First-principles data

* WMo2Ge6 in Fmmm: r2SCAN+rVV10 (remark: doubtful: it includes the strain energy of another functional's geometry) ΔEf -0.05 eV per atom